compound; symmetry; case; method; result
MnSbSe2I; C2/m; at 300 K; r2SCAN+rVV10; "frequency ω at which the normalized cumulative κL of 100 nm grains reaches 50% 43 cm-1; frequency ω at which the normalized cumulative κL of 100 nm grains reaches 90% 108 cm-1"
orthorhombic indium(II) sulfide; #58; -; r2SCAN meta-GGA; "Fröhlich α for holes 0.88; Fröhlich coupling constant αe 0.75"
rhombohedral NaAsF6; R-3; electrons; HSE06 + SOC; "Seebeck coefficient S at T = 900 K and doping concentration 1e+18 cm⁻³ -621 μV/K; Seebeck coefficient S at T = 900 K and doping concentration 1e+19 cm⁻³ -423 μV/K; Seebeck coefficient S at T = 900 K and doping concentration 1e+20 cm⁻³ -231 μV/K; Seebeck coefficient S at T = 900 K and doping concentration 1e+21 cm⁻³ -79 μV/K"
monoclinic AgPtF5 (silver platinum fluoride); #15; n-type carriers; HSE06 + SOC; "Seebeck coefficient S at T = 300 K and doping concentration 1e+18 cm⁻³ -717 μV/K; Seebeck coefficient S at T = 300 K and doping concentration 1e+19 cm⁻³ -519 μV/K; Seebeck coefficient S at T = 300 K and doping concentration 1e+20 cm⁻³ -323 μV/K; Seebeck coefficient S at T = 300 K and doping concentration 1e+21 cm⁻³ -132 μV/K"